Computed values

AM05 gives a neutral P vacancy in Al3P2Sb (Imm2) (54-atom cell) (remark: doubtful) a total magnetization of the cell of 0.198 μB and a maximum local spin moment of 0.014 μB.
r2SCAN gives neutral antisite Sb on the Ni sublattice (Sb_Ni) in C1b NiMnSb (24-site supercell) (remark: doubtful: two programs disagree under PBEsol) a total magnetization of the cell of 35.01 μB.
PBEsol gives P substituting for O (site 1 of 4) in La3ScO6 (Cmc21) (1 in 24) a total magnetization of the cell of 1 μB and a maximum local spin moment of 0.402 μB.
r²SCAN+D3(BJ)-ATM gives a substitutional Al impurity at the Ge site (Al_Ge) in double perovskite MgLa2GeO6 (1 of 4 replaced) a total magnetization of the cell of 0.937 μB and a maximum local spin moment of 0.063 μB.
PBEsol gives a neutral vacancy on the Cl sublattice (V_Cl) in rhombohedral Ag2PbMnCl6 (R-3, No. 148) (30-site supercell) a total magnetization of the cell of 14 μB and a maximum local spin moment of 4.419 μB.
PBEsol predicts that a neutral vacancy on the Al sublattice (V_Al) (site 4 of 4) in monoclinic YSc3Al4N8 (Cm, No. 8) (48-site supercell) (remark: doubtful) has a total magnetization of the cell of 0.225 μB and a maximum local spin moment of 0.053 μB.
PBEsol gives a neutral vacancy on the Mg sublattice (V_Mg) in tetragonal BaMgPF (P4/nmm, No. 129) (64-site supercell) a total magnetization of the cell of 1.941 μB and a maximum local spin moment of 0.217 μB.
r2SCAN predicts that Sb substituting for Hf in tetragonal SrHfO3 (I4/mcm) (1 in 6) (remark: doubtful: the moment doesn't fit the electron count, so bands are partly filled on this k-mesh) has a total magnetization of the cell of 0.750 μB and a maximum local spin moment of 0.170 μB.
PBEsol+D3(BJ) predicts that a substitutional P impurity at the Si site (P_Si) in orthorhombic Li4Mg2SiGe (Cmm2, No. 35) (1 of 4 replaced) (remark: doubtful: the moment doesn't fit the electron count, so bands are partly filled on this k-mesh) has a total magnetization of the cell of 0.628 μB and a maximum local spin moment of 0.017 μB.
mBJ predicts that a substitutional Sn impurity at the As site (Sn_As) in tilasite (CaMgAsO4F) (1 of 4 replaced) has a total magnetization of the cell of 1 μB and a maximum local spin moment of 0.489 μB.
r²SCAN+rVV10 gives a neutral Na vacancy (site 2 of 2) in Na3Sr2CaSb2Bi (Amm2) (36-atom cell) (remark: doubtful) a total magnetization of the cell of 0.222 μB and a maximum local spin moment of 0.083 μB.
r2SCAN predicts that a substitutional S impurity at the Cl site (S_Cl) (site 2 of 2) in rhombohedral rubidium chloride (R3m, No. 160) (x_S = 25%) has a total magnetization of the cell of 1 μB.
r2SCAN predicts that a neutral vacancy on the N sublattice (V_N) (site 1 of 3) in triclinic BaFeN3 (P-1, No. 2) (30-site supercell) (remark: doubtful) has a total magnetization of the cell of 3.003 μB and a maximum local spin moment of 1.971 μB.
r²SCAN+rVV10 predicts that a neutral Fe-on-La antisite in NaLa2FeO6 (R-3) (30-atom cell) has a total magnetization of the cell of 14 μB and a maximum local spin moment of 3.974 μB.
HSE06 predicts that a substitutional Y impurity at the Gd site (Y_Gd) (3-fold site) in monoclinic Gd3CI3 (P21/m, No. 11) (1 of 12 replaced) has a total magnetization of the cell of 79.71 μB and a maximum local spin moment of 7.121 μB.
PBEsol gives a neutral vacancy on the N sublattice (V_N) (site 8 of 8) in monoclinic In6GaAlN8 (Pm, No. 6) (32-site supercell) (remark: doubtful) a total magnetization of the cell of 0.001 μB and a maximum local spin moment of 0.000 μB.